Calculated properties

Within HSE06 hybrid DFT, CoMn₂S₄ in C2/m, No. 12 is found to have a calculated band-gap energy of 0.00 eV.
Within HSE06 hybrid DFT, TlBe₂WF₈ in R3̄, No. 148 is found to have a calculated band-gap energy of 3.55 eV.
Within r2SCAN+rVV10, Ba₁₂Sb₅P₂ in C2/m, No. 12 is found to have a calculated band-gap energy of 0.00 eV.
Within r2SCAN+rVV10, ZnSn2F6 in C2/m is found to have a calculated band-gap energy of 3.79 eV.
Within HSE06 hybrid DFT, Co₂FeSe₄ in Cm, No. 8 is found to have a calculated band-gap energy of 0.00 eV.
Within HSE06 hybrid DFT, Fr₂CuO₂ in I4/mmm, No. 139 is found to have a calculated band-gap energy of 0.00 eV.
C9H8N4 in P21 was studied in HSE06 hybrid DFT, where its calculated band-gap energy equals 2.86 eV.
Within HSE06 hybrid DFT, CeCuOS in P4/nmm, No. 129 is found to have a calculated band-gap energy of 2.54 eV.
Within HSE06 hybrid DFT, Sr₆P₂NS in P2₁/c, No. 14 is found to have a calculated band-gap energy of 0.00 eV.
Within HSE06 hybrid DFT, CeNbO₄I in C2/m, No. 12 is found to have a calculated band-gap energy of 0.00 eV.
SrMg₂Au₂Sn₂ in R3̄m, No. 166 was studied in HSE06 hybrid DFT, where its calculated band-gap energy equals 0.00 eV.
C₆H₃Li₂N₃O₇ in P2₁, No. 4 was studied in HSE06 hybrid DFT, where its calculated band-gap energy equals 4.27 eV.
Sc₂Pd₃ in Cmcm, No. 63 was studied in r2SCAN meta-GGA, where its calculated band-gap energy equals 0.00 eV.
Within r2SCAN+rVV10, Fr₂GeCl₄ in I4/mmm, No. 139 is found to have a calculated band-gap energy of 1.71 eV.
C₁₂H₁₆N₂O₄S in C2, No. 5 was studied in HSE06 hybrid DFT, where its calculated band-gap energy equals 5.03 eV.
Within HSE06 hybrid DFT, Gd₆OsO₁₂ in R3̄, No. 148 is found to have a calculated band-gap energy of 1.39 eV.
Ti₂Se in C2/m, No. 12 was studied in r2SCAN meta-GGA, where its calculated band-gap energy equals 0.00 eV.
LaNi₂Rh₃ in P6/mmm, No. 191 was studied in r2SCAN meta-GGA, where its calculated band-gap energy equals 0.00 eV.
Ba4Cr2US9 in P321 was studied in HSE06 hybrid DFT, where its calculated band-gap energy equals 2.16 eV.
C₄H₁₄Al₂N₂O₁₀P₂ in P2₁/c, No. 14 was studied in HSE06 hybrid DFT, where its calculated band-gap energy equals 7.16 eV.
Na₃NpGe₂Te₆ in C2/m, No. 12 was studied in r2SCAN+rVV10, where its calculated band-gap energy equals 0.00 eV.
Ti₆Sn₂N in P3̄m1, No. 164 was studied in r2SCAN meta-GGA, where its calculated band-gap energy equals 0.00 eV.
Within HSE06 hybrid DFT, VFe₄Rh in F4̄3m, No. 216 is found to have a calculated band-gap energy of 0.00 eV.
Within r2SCAN meta-GGA, HfTiNi2Cu2Ga2 in P-4m2 is found to have a calculated band-gap energy of 0.00 eV.